First-principles data

| Compound | Symmetry | Functional | Formation enthalpy [eV per atom] |
|---|---|---|---|
| Ga₈N₂AsP₃Sb₂ | C2, No. 5 | SevenNet-0 (machine-learned potential) | -0.15 |